Calculated properties

crystal	symmetry	observed	functional	heat of formation [eV per atom]
O<sub>6</sub>PbTi<sub>2</sub>	C2/m	-	HSE06	-2.36
MgZn4Se5	P3m1	-	r2SCAN+rVV10	-0.94
Zr6Cr7	C2/m	-	r2SCAN	0.13
As<sub>2</sub>Hg	C2/m	-	r2SCAN+D4	0.01
ZrB	Pnma	-	r2SCAN	-0.74
Ge<sub>16</sub>O<sub>48</sub>SnSr<sub>15</sub>	I4mm	-	r2SCANh	-2.38
Ag<sub>13</sub>Au<sub>3</sub>	Amm2	-	r2SCAN	-0.04
ClF<sub>71</sub>Se<sub>12</sub>	P1	-	optB86b-vdW	-1.65
Sc5Pt2Sb	I4/mcm	-	PBEsol	-0.97
orthorhombic indium monosulfide	-	formation enthalpy = -138.1 kJ/mol, or -0.7157 eV/atom (298.15 K)	vdW-DF3-opt2	-0.57
Ni<sub>16</sub>O<sub>32</sub>RuTi<sub>7</sub>	P-43m	-	HSE06	-2.09
Cu<sub>16</sub>PbS<sub>8</sub>Se<sub>16</sub>Si<sub>7</sub>	Pm	-	r2SCANh	-0.43